First-principles data

| Compound | Symmetry | System | Functional | Remark | Result |
|---|---|---|---|---|---|
| amorphous InGaO_x (In/Ga = 1/1) | - | O atom (neighbours Ga at 1.98 Å (which has 5 O), In at 2.03 Å (4 O), In at 2.16 Å (5 O); 2.78 Å from the defect) at an O vacancy (charge +2; the missing O was bonded to 1 In and 2 Ga; nearest metals In at 2.4 Å, Ga at 2.9 Å, In at 3.3 Å, Ga at 3.4 Å and Ga at 3.5 Å), 1 eV smearing, energy calibration from the experimental ZnO peak position | r2SCAN with half a core hole | not checked against measurements; a learned potential made the glass; includes a lasting rearrangement of the glass | O K-edge XANES peak height (absolute cross section, peak 1 of 3) 0.72 Mb; O K-edge XAS peak cross-section (peak 2 of 3) 0.99 Mb; O K-edge XANES peak cross-section (peak 3 of 3) 0.71 Mb |
| SiF₄* scission to SiF₃* + F* on Si-terminated ZrSi₂ (021) (axis convention c < a < b) | - | - | harmonic transition-state theory on r2SCAN+rVV10//rev-vdW-DF2 | the same calculation in rev-vdW-DF2 missed its lab check on barriers; DFT didn't follow the whole path | log10 of the forward rate constant in s⁻¹ at 200 °C 8.9; log10 of the forward rate constant in s⁻¹ at 300 °C 9.4; log10 of the forward rate constant in s⁻¹ at 400 °C 9.7; 300 °C reverse rate constant per site at unit coverages, log10(k/s⁻¹) 2.0; log10 of the reactive sticking probability at 300 °C -3.6 |
| hexagonal La2O3 | P-3m1 | Hf on La's site next to a vacancy of La, charge -1, spin 1/2, about C1 symmetry, nucleus: La with 7 O at 2.38 to 2.79 Å, 2.57 Å from the atom with the most spin | DD-PBE0 on HSE06 geometries | this charge is never the stable one; not fully relaxed | N↑ − N↓ in the atom's Voronoi cell -0.003 electrons |
| ordered Ga₀.₂₅Al₀.₇₅P | P4̄3m | tantalum dopant on an aluminum site (TaAl), ordered alloy | hybrid DFT (HSE06) | - | most positive stable charge state 2 e; q_min (lowest stable charge state) 0.00 e |
| CH₃NH₂ on aluminum-terminated D0₂₃-structured ZrAl₃(110) | - | - | r2SCAN+rVV10//rev-vdW-DF2 | the same calculation in rev-vdW-DF2 missed its lab check on binding energies | ΔG of adsorption at 200 °C and a pressure of 10 Pa, harmonic adsorbate model 0.00 eV; ΔG of adsorption at 300 °C and a pressure of 10 Pa, harmonic adsorbate model 0.24 eV; ΔG of adsorption at 400 °C and a pressure of 10 Pa, harmonic adsorbate model 0.48 eV |
| monoclinic HfO2 | P21/c | Sn on Hf's site next to interstitial Li, net spin 1 μB at charge 0 and 0 μB at charge -1, in a metastable form at charge 0 | hybrid DFT (HSE06) | one charge is never the lowest (negative U); the host also self-traps holes; such values missed their lab check | emission linewidth at 0 K for hole capture by the -1 charge state 0.57 eV |
| non-crystalline In–Ga–Zn oxide with [In]:[Ga]:[Zn] = 3:1:1 | - | O atom (bonded to 2 Ga and 1 Zn; 2.64 Å from the defect) at an O vacancy (charge 0; the missing O was bonded to 2 In and 1 Ga; nearest metals In at 1.6 Å, Ga at 1.7 Å, In at 2.2 Å, In at 3.1 Å and Zn at 3.5 Å) | DFT (r2SCAN) | such values missed their lab check; a learned potential made the glass | NQCC C_Q for ¹⁷O 5.78 MHz; ηQ 0.32 |
| polar orthorhombic Hf₀.₅Zr₀.₅O₂ whose cation sites are 3.12% Al and 3.12% Sc, with 1.56% of the O sites vacant to compensate | - | 0 GPa, one Hf₁₅Zr₁₅AlScO₆₃ quasirandom supercell, spatially uniform +P to −P switching, cross-plane oxygen motion through Pbcm | r2SCAN+rVV10 | this method missed its lab check; real films switch at far lower fields | intrinsic Ec from the steepest slope of the path (forward) 13.8 MV/cm; backward intrinsic coercive field (maximum-slope estimate from the switching path) 13.8 MV/cm |
| gaseous SiF2(NHtBu) | - | name: (tert-butylamido)difluorosilicon | binary-encounter-Bethe (BEB) theory on G0W0 levels//ωB97X-D3(BJ) | not checked against measurements | total ionization cross section at an incident electron energy of 70 eV 18.1 Å²; total ionization cross section at an incident electron energy of 100 eV 18.1 Å²; total ionization cross section at an incident electron energy of 200 eV 14.9 Å²; total ionization cross section at an incident electron energy of 500 eV 8.97 Å²; total ionization cross section at an incident electron energy of 1000 eV 5.50 Å² |
| a-Hf₂Si₂O₅N₂ | - | one Ar atom | transition-state theory on r2SCAN on r2SCAN+rVV10 geometries | not checked against measurements; a learned potential made the glass; uncertain by an order of magnitude or more; a real film may be far more permeable; in some cells what the saddle joins is unconfirmed, or the top is approximate, as no saddle converged | decadic logarithm of the gas permeability coefficient in mol/(m s Pa), low-concentration limit, 25 °C, median of 5 model cells -77.4; decadic logarithm of the gas permeability coefficient in mol/(m s Pa), low-concentration limit, 200 °C, median of 5 model cells -54.1; decadic logarithm of the gas permeability coefficient in mol/(m s Pa), low-concentration limit, 400 °C, median of 5 model cells -42.3; decadic logarithm of the gas permeability coefficient in mol/(m s Pa), low-concentration limit, 900 °C, median of 5 model cells -30.4 |
| a single Al adatom at an A step (with a square microfacet) of Ti(0001) | - | - | transition-state theory on r2SCAN+rVV10 with PBEsol's prefactor | this method missed its lab check on barriers | hopping rate per path for step descent at 25 °C 1.6e-06 s⁻¹; hopping rate per path for step descent at 100 °C 0.0089 s⁻¹; hopping rate per path for step descent at 250 °C 170 s⁻¹; hopping rate per path for step descent at 400 °C 39000 s⁻¹ |
| clean AlN(101̄0) | - | surface Al atom (bonded to 4 N, and to Ga of the adsorbate; 1.0 Å below the adsorbate-free surface's top heavy atom) beside reacted GaEt3 (split into C4H10Ga (on Al and N) and C2H5 (on Al)), 1.08 nm⁻² coverage | PBEsol ΔSCF on r2SCAN+rVV10 geometries | its lab check passed, but had no case like this; other products may be lower | ΔEB(Al 2p3/2) relative to the substrate line 0.20 eV |